a-Ga-Zn-O (cation ratio Ga:Zn = 1:5), Zn atom (bonded to 4 O at 1.96 to 2.17 Å), defect-free quenched configuration #1 by r²SCAN (remark: such values missed their lab check; a learned potential made the glass; the sign means little, as η is near 1) → C_Q (e²qQ/h) of ⁶⁷Zn -14.7 MHz, quadrupolar asymmetry 0.98
bare Ru(0001), reaction TiCl4 → TiCl3* + Cl* at a full inhibitor layer of (dimethylamino)trimethylsilane (bound by SiMe3(NMe2) → SiC5H14N* + ½ H2; 1.9 per nm²), less one molecule per cell,, 1.57 nm² cell by r²SCAN+rVV10 (remark: an unconfirmed saddle) → transition-state Bader charge of the reacting Ti atom 1.69 e, transition-state Bader charge of the reacting Cl atom -0.59 e
Si(111) with a full monolayer of H, one bound to each top Si atom, adsorbed product of the step Si-H* + Hf(NEtMe)4 → Si-Hf(NEtMe)3* + HNEtMe, areal coverage of 0.87 per square nanometer by r²SCAN on r²SCAN+rVV10 geometries (remark: the product may have lower forms) → adsorbate-induced VL shift vs. the surface before adsorption -1.04 eV
adsorbed PH on Ir(111) by rev-vdW-DF2 → shortest interfacial P–Ir bond, adsorbate P to surface Ir 2.26 angstrom, adsorbate P–H bond length 1.43 angstrom
Ti-substituted Pca2₁ Hf0.5Zr0.5O2, 6.25% of cation sites, fully relaxed, single Hf15Zr15Ti2O64 SQS by HSE (remark: not checked against measurements) → calculated Eg (counting any defect levels) 4.78 eV
F_ad on TiAl(110) (γ phase, Al-terminated) by rev-vdW-DF2 → zero-point energy change on adsorption (ΔZPE) 0.04 eV, q_ads (Bader) -1.00 e, ΔΦ (after minus before adsorption) at one adsorbate per 1.37 nm² 0.03 eV, ω_max of the adsorbate (harmonic) 336 cm-1
3C-SiC (F-43m) containing 3.0×10²¹ cm⁻³ of substitutional P_Si (6.25% of the Si sublattice), periodic dopants in charge state q = 0, undoped lattice parameters from r2SCAN, w/o SOC by r²SCAN (remark: not checked against measurements) → εF − εc for the undoped host with a jellium background at matched electron concentration 0.963 eV
elementary step cyclo[CH2CH2CHCHCH]* → CpH* + H* over Rh(211) by r²SCAN+rVV10//rev-vdW-DF2 (remark: the same calculation in rev-vdW-DF2 missed its lab check; the slab's lower magnetic state isn't used) → activation barrier relative to the adsorbed reactant 0.18 eV
a-InGaZnO4 (cooling rate 270 K/ps), In atom (bonded to 5 O; to 6 O without the defect; 2.42 Å from the defect) at an O vacancy (charge 0; the missing O was bonded to 2 In and 1 Zn; nearest metals Zn at 1.7 Å, In at 1.9 Å, In at 2.4 Å, Zn at 2.9 Å and Zn at 3.1 Å) by r²SCAN (remark: not checked against measurements; a learned potential made the glass; with the core hole its sign may differ) → initial-state contribution to the In 1s binding energy shift from the average over In atoms in the defect-free film 0.37 eV, initial-state chemical shift of the In 1s XPS binding energy from the same atom's defect-free value 0.53 eV
rearranged form of bare monoclinic HfO2(001), recoil ejection of Hf from the surface, kick along the outward normal to the Hf atom, which has 5 Hf-O bonds to the surface and lies 0.92 Å below the highest atom, 1.06 nm² cell at 0 K, one trajectory after a recoil of 15.09 eV by r²SCAN molecular dynamics (remark: may be off, as the trajectory didn't conserve energy well) → backward pull on the Hf atom 136.87 fs into the trajectory 0.98 eV/Å, backward pull on the Hf atom 174.1 fs into the trajectory -0.39 eV/Å, backward pull on the Hf atom 217.67 fs into the trajectory -0.98 eV/Å
C (Fd-3m), Li interstitial, charge state +1, free-carrier scattering neglected, defect concentration 1 × 10²⁰ cm⁻³ by HSE06 (partly with r²SCAN force constants) + T-matrix and Boltzmann transport (remark: the same calculation in r2SCAN missed its lab check on dopants that give free carriers; from a small supercell, whose images affect the defect strongly) → 200 K lattice thermal conductivity 3470 W/(m·K), 400 K lattice thermal conductivity 1030 W/(m·K), 600 K lattice thermal conductivity 700 W/(m·K)
gaseous Ru(acac)(CO), name: (acetylacetonato)(carbonyl)ruthenium by ωB97X-D3(BJ) → Hirshfeld charge q(Ru) 0.37 e, acac ligand charge (Hirshfeld) -0.23 e, Hirshfeld charge of the carbonyl ligand -0.15 e, net Hirshfeld spin population at the Ru site 1.01, Hirshfeld spin population on the acetylacetonato ligand 0.01, Hirshfeld fragment spin population ρ_spin of the carbonyl ligand -0.02